Calculated properties

compound  case  functional  remark  result
adsorbate-free monoclinic HfO$_2$($\bar{1}$11)  one impact of a neutral 25 eV He atom, incident along the normal, aimed at a point 0.1 Å from the highest Hf atom, on a line that passes 1.69 Å from O at the top and 0.10 Å from Hf 0.9 Å below the top, slab at 0 K, at the moment of the greatest force on the projectile  r2SCAN  not checked against measurements; one trajectory, not a mean  E$_{pot}$ relative to the resting slab plus the isolated projectile 24.47 eV
gaseous TiHCl  name: chlorohydridotitanium  ωB97X-D3(BJ)  -  zero-point vibrational energy 0.145 eV